Simulation summary

r2SCAN+rVV10 gives Ag$_{3}$Sc$_{3}$TiTe$_{8}$ in No. 166 a wavelength (dip in reflectance) of 540 nm and a reflectance (dip in reflectance) of 34 %.